Simulation summary

## tetragonal intermetallic CrAl₂ in I4₁/amd, #141
GGA-PBEsol results
bulk modulus B0: 118 GPa

## hexagonal Sc₄As₃Te in P6₃/mmc, #194
PET-OMat-S (machine-learned potential) results
bulk modulus B0: 77 GPa

## orthorhombic ordered K₀.₅Rb₀.₅Co₂Se₂ in Cmmm, #65
GGA-PBEsol results
bulk modulus B0: 48 GPa

## rhombohedral intermetallic Ti₃Mo₃Al₂ in R32, #155
EAM (force field) results
bulk modulus B0: 145 GPa

## triclinic ordered FeSbSe₀.₅S₀.₅ in P1̄, #2
MACE-MPA-0 (machine-learned potential) results
bulk modulus B0: 115 GPa

## Fe5Co3PtNi in P4mm
EAM (force field) results
remark: doubtful: it relaxed to a cell whose proportions differ from the given one's by over 8%
bulk modulus B0: 191 GPa

## Al2In4N4SbP in Cm
MACE-MPA-0 (machine-learned potential) results
bulk modulus B0: 94 GPa

## trigonal RbFeO₆I in P312, #149
GGA-PBEsol results
bulk modulus B0: 57 GPa

## K3AgAu2As2 in C2/m
GGA-PBEsol results
bulk modulus B0: 27 GPa

## rhombohedral intermetallic Cu₄Al₃ in R3̄, #148
r²SCAN results
bulk modulus B0: 142 GPa

## tetragonal intermetallic NbVMn₂ in P4/mmm, #123
GGA-PBEsol results
bulk modulus B0: 247 GPa

## PdCu3Ag5 in Imm2
EAM (force field) results
bulk modulus B0: 120 GPa

## Pt3Ni7 in C2/m
GGA-PBEsol results
bulk modulus B0: 242 GPa

## LaAuZn2 in Cmcm
MACE-MPA-0 (machine-learned potential) results
bulk modulus B0: 65 GPa

## orthorhombic intermetallic La₂Ir₂Cu in Immm, #71
PET-MAD-S 1.6 (machine-learned potential) results
bulk modulus B0: 98 GPa

## hexagonal intermetallic ScPd₂Ga in P6₃/mmc, #194
PET-OMat-S (machine-learned potential) results
bulk modulus B0: 115 GPa